rev-vdW-DF2 run on CH3C(C)O/Mo(110) finished: shortest C-Mo distance (adsorbate C, surface Mo) = 2.01 Å, shortest O-Mo distance (adsorbate O, surface Mo) = 2.08 Å, maximum C-C bond length within the adsorbate = 1.50 Å, d(C–H) in the adsorbate = 1.10 Å, d(C–O) in the adsorbate = 1.41 Å